Within r2SCAN, H on O's site in MgAl2O4 spinel (Fd-3m) is found to have a Bader charge of the H atom in charge state +1 of -0.84 e and a Bader charge of the H atom in charge state -1 of -0.90 e.
Within HSE06, an extra H atom at an interstitial site in an amorphous HfO2 stack between TiN(001) electrodes, O-enriched by 5.2 per nm² (in the electrode, 3.2 Å from interface 1, 8.6×10¹³ cm⁻²) (remark: one site in one model) is found to have a net atomic charge of H from Bader analysis of -0.39 e.
Within r2SCAN, the point defect H_i in rhombohedral perovskite LaAlO3 is found to have a Bader charge of the H atom in charge state +1 of 0.55 e and a Bader charge of the H atom in charge state -1 of -0.43 e.
Within r2SCAN, the point defect H_O in paratellurite (TeO2) is found to have a Bader charge of the H atom in charge state +1 of -0.29 e and a Bader charge of the H atom in charge state -1 of -0.35 e.
Within LAK, H interstitial in an Pt(111)-electroded amorphous HfO2 stack (in the electrode, 3.0 Å from interface 1, 9.9×10¹³ cm⁻²) (remark: one site in one model; run without spin) is found to have a net atomic charge of H from Bader analysis of -0.09 e.
H on O's site in ceria (CeO2) (Fm-3m) was studied in r2SCAN, where its Bader charge of the H atom in charge state +3 equals 0.55 e and its Bader charge of the H atom in charge state +1 equals -0.54 e.
interstitial H in a stack of orthorhombic Hf0.5Zr0.5O2 between W(001) electrodes with 6.0 more O per nm² (in the terminating plane of the electrode at interface 1, density 7.5×10¹³ cm⁻²) was studied in HSE06 (remark: one site in one model), where its net atomic charge of H from Bader analysis equals -0.46 e.
Within r2SCAN, the point defect H_O in tetragonal rutile SnO2 is found to have a Bader charge of the H atom in charge state +1 of -0.51 e.
Within r²SCAN+rVV10, the point defect H_i in wurtzite CdSe (P63mc, No. 186) is found to have a Bader charge of the H atom in charge state +1 of -0.08 e and a Bader charge of the H atom in charge state -1 of -0.46 e.
Within r2SCAN, the point defect H_O in ferroelectric orthorhombic ZrO2 (substitutional site 4a, first coordination shell 3 × Zr and 1 × O, average site-to-neighbour distance 2.23 Å) (remark: this charge state isn't settled) is found to have a Bader charge of the H atom in charge state -2 of -0.69 e and a Bader charge of the H atom in charge state -3 of -0.67 e.
Within r2SCAN, the point defect H_As in zinc-blende GaAs is found to have a Bader charge of the H atom in charge state +2 of -0.41 e, a Bader charge of the H atom in charge state 0 of -0.40 e and a Bader charge of the H atom in charge state -2 of -0.39 e.
Within r2SCAN, interstitial H in MgO (Fm-3m) is found to have a Bader charge of the H atom in charge state +1 of 0.50 e and a Bader charge of the H atom in charge state -1 of -0.83 e.
Within HSE06, H_i in an m-HfO2(010) stack with Mo(110) electrodes on both sides (in the electrode, 3.2 Å from interface 1, 9.4×10¹³ cm⁻²) (remark: one site in one model) is found to have a net atomic charge of H from Bader analysis of -0.54 e.
Within r2SCAN, the point defect H_O in bixbyite In2O3 is found to have a Bader charge of the H atom in charge state +1 of -0.53 e.
The point defect H_O in orthorhombic HfZrO4 (Cmmm, No. 65) (at the 4g position coordinated by 1 Hf and 2 Zr atoms, mean bond length 2.10 Å) was studied in r2SCAN (remark: this charge state isn't settled), where its Bader charge of the H atom in charge state -2 equals -0.75 e.
H interstitial in an Ru(0001)-electroded amorphous Al2O3 stack (in the electrode, 3.1 Å from interface 1, 10.5×10¹³ cm⁻²) was studied in HSE06 (remark: one site in one model; run without spin), where its net atomic charge of H from Bader analysis equals -0.21 e.